Within DFT-r2SCAN, a (111)-oriented YCuO₃ surface (Pbcm) (terminated by O over CuO₂) is found to have an E − E_VBM of occupied surface states of 0.34 eV, a lowest empty surface level below the bottom of the conduction band of 0.24 eV and an isotropic surface stress f (tensile positive) of 1.9 N/m.
Within DFT-HSE06, a Ta substitutional on Zn (Ta_Zn) in zinc blende ZnTe is found to have a trap level E_t − E_v (2+/+) of 0.23 eV, a trap depth E_c − E_t (2+/+) of 2.09 eV, a trap level E_t − E_v (+/0) of 1.68 eV and a trap depth E_c − E_t (+/0) of 0.64 eV.
A Ti–Ga defect pair (Ti_Zr–Ga_Zr) in monoclinic ZrO₂ (P2₁/c) was studied in DFT-HSE06, where its spin magnetic moment in the 0 charge state equals 1 Bohr magnetons, its spin magnetic moment in the -1 charge state equals 0 Bohr magnetons, its spin magnetic moment in the -2 charge state equals 1 Bohr magnetons and its spin magnetic moment in the -3 charge state equals 2 Bohr magnetons.
The (01-1) surface of CaGeO3 wollastonite (P-1) (ending in O over 2 O) was studied in DFT-r2SCAN, where its E − E_VBM of occupied surface states equals 1.41 eV, its lowest empty surface level below the bottom of the conduction band equals 0.41 eV and its isotropic surface stress f (tensile positive) equals 0.8 N/m.
The (001) surface of LaPdAs2 (Cmcm) (ending in LaPdAs2 over LaPdAs2) was studied in DFT-r2SCAN, where its change in distance of the outermost La atoms from the slab midplane on relaxation equals -0.33 Å and its change in distance of the outermost Pd atoms from the slab midplane on relaxation equals -0.12 Å.
Within DFT-r2SCAN, a (010)-oriented AlIrO₄ surface (Cmmm) (terminated by O over AlIrO₂) is found to have an isotropic surface stress f (tensile positive) of 2.4 N/m.
Within r²SCAN with HSE06 band edges, Tb on Ag's site in AgCu2PSe4 (I-42m) (remark: further charges may be stable) is found to have a ZPL of the conduction-band-to-defect transition (initial charge state +2) of 0.63 eV, a lattice relaxation energy for electron capture by the +2 charge state of 0.18 eV, an average phonon energy ⟨ħω⟩ for electron trapping at a defect of charge +2 of 16 meV, a lower bound on the electron–phonon coupling strength (Huang–Rhys S) for electron capture at defect charge +2 of 11.1, a classical barrier height E_b for radiationless electron capture at defect charge +2 of 0.28 eV and a photoluminescence peak energy for radiative recombination of a conduction-band electron with the defect in charge state +2 of 0.45 eV.
A H–Mg defect pair (Hᵢ–Mg_Al) in 2H-AlN was studied in DFT-r2SCAN, where its association energy for (Mg_Al–Hᵢ)⁺ formed from Mg_Al⁰ + Hᵢ⁺ (positive means attraction) equals 0.65 eV, its association energy for (Mg_Al–Hᵢ)⁰ formed from Mg_Al⁻ + Hᵢ⁺ (positive means attraction) equals 1.14 eV and its association energy for (Mg_Al–Hᵢ)²⁻ formed from Mg_Al⁻ + Hᵢ⁻ (positive means attraction) equals -0.40 eV.
Within r²SCAN with HSE06 band edges, Ni on Mg's site in Ag2MgGeS4 (I-4) (remark: further charges may be stable) is found to have a ZPL of the conduction-band-to-defect transition (initial charge state +1) of 1.88 eV, a lattice relaxation energy for electron capture by the +1 charge state of 0.21 eV, an average phonon energy ⟨ħω⟩ for electron trapping at a defect of charge +1 of 32 meV, a lower bound on the electron–phonon coupling strength (Huang–Rhys S) for electron capture at defect charge +1 of 6.7, a classical barrier height E_b for radiationless electron capture at defect charge +1 of 3.29 eV and a photoluminescence peak energy for radiative recombination of a conduction-band electron with the defect in charge state +1 of 1.67 eV.
Within r²SCAN+U, a (001)-oriented Fe₂P₂O₇ surface (P1̄) (terminated by 2 O over Fe, from the bulk band edges) is found to have an electron affinity χ of 2.45 eV.
The (110) surface of Ni5O8 (C2/m) (ending in O over O and Ni) was studied in r²SCAN+U, where its local magnetic moment of the topmost Ni atoms equals 1.68 Bohr magnetons.
F on Te's site in SrCuTeF (P4/nmm) (in the growth that favours it most) was studied in r²SCAN with HSE06 band edges, where its formation energy E_f of the defect with charge +1 for a Fermi level at the top of the valence band equals 1.63 eV, its formation energy E_f of the defect with charge 0 for a Fermi level at the top of the valence band equals 2.85 eV, its formation energy E_f of the defect with charge -1 for a Fermi level at the top of the valence band equals 3.23 eV, its formation energy E_f of the defect with charge -2 for a Fermi level at the top of the valence band equals 5.55 eV and its formation energy E_f of the defect with charge -3 for a Fermi level at the top of the valence band equals 8.02 eV.
The Cu interstitial (Cuᵢ) in strontianite (SrCO₃) (Pnma) was studied in r²SCAN with HSE06 band edges, where its full width at half maximum of the emission band at 300 K for hole capture at charge -1 equals 0.78 eV.
Within r²SCAN with HSE06 band edges, a N substitutional on Se (N_Se) in Y₃CuGeSe₇ (P6₃) (Wyckoff position 6c at (0.09, 0.57, 0.75), growth conditions giving the defect its lowest formation energy) (remark: further charges may be stable) is found to have a formation energy E_f of the defect with charge +3 for a Fermi level at the top of the valence band of 3.13 eV, a formation energy E_f of the defect with charge +1 for a Fermi level at the top of the valence band of 4.00 eV, a formation energy E_f of the defect with charge 0 for a Fermi level at the top of the valence band of 3.04 eV and a formation energy E_f of the defect with charge -1 for a Fermi level at the top of the valence band of 3.33 eV.
Within DFT-r2SCAN, a neutral Al vacancy in alpha-AlF3 (R-3c) (Al-rich) is found to have an unrelaxed formation energy E_f of 19.86 eV and a Δμ_tot of 3 Bohr magnetons.
Within r²SCAN with HSE06 band edges, As on the Al site (As_Al) in zinc blende AlAs (F4̄3m) is found to have a trap level E_t − E_v (2+/+) of 0.55 eV, a trap depth E_c − E_t (2+/+) of 1.54 eV, a trap level E_t − E_v (+/0) of 1.08 eV and a trap depth E_c − E_t (+/0) of 1.01 eV.